Computed values

Q: What does DFT-r2SCAN give for CsCrO₃F (cesium fluorochromate) in Cc?
A: The nearest neighbours (Cr–O) is 1.60 Å, the nearest neighbours (Cr–F) is 1.76 Å and the nearest neighbours (Cs–F) is 3.12 Å.

Q: What does DFT-r2SCAN give for B10 Rh1 Th2 in Pbam?
A: The nearest neighbours (B–B) is 1.66 Å, the nearest neighbours (Rh–B) is 2.22 Å and the nearest neighbours (Th–B) is 2.91 Å.

Q: What does DFT-r2SCAN give for RbKPbO3 in C2/c?
A: The nearest neighbours (Pb–O) is 2.03 Å, the nearest neighbours (K–O) is 2.52 Å and the nearest neighbours (Rb–O) is 3.03 Å.

Task: estimate the r2SCAN+rVV10 result for Ca5PoSe4 in I4/m.
Answer: nearest neighbours (Ca–Se) 2.90 Å and nearest neighbours (Ca–Po) 3.03 Å

Q: What does r2SCAN+rVV10 give for C20H24F6N6O2Si in P-1?
A: The nearest neighbours (H–O) is 0.97 Å, the nearest neighbours (N–H) is 1.03 Å, the nearest neighbours (H–C) is 1.08 Å, the nearest neighbours (N–C) is 1.33 Å, the nearest neighbours (Si–F) is 1.68 Å and the nearest neighbours (H–F) is 1.69 Å.

Task: estimate the DFT-r2SCAN result for La3 Pd2 Sn4 in C2/m.
Answer: nearest neighbours (Pd–Sn) 2.71 Å, nearest neighbours (La–Pd) 3.15 Å and nearest neighbours (La–Sn) 3.32 Å

Task: estimate the DFT-r2SCAN result for Cu9 Ho1 Mg2 in P6₃/mmc.
Answer: nearest neighbours (Cu–Cu) 2.45 Å, nearest neighbours (Ho–Cu) 2.86 Å and nearest neighbours (Mg–Cu) 2.87 Å

Task: estimate the DFT-r2SCAN result for Al2 Sc1 Y6 in C2/m.
Answer: nearest neighbours (Sc–Al) 2.96 Å and nearest neighbours (Y–Al) 3.13 Å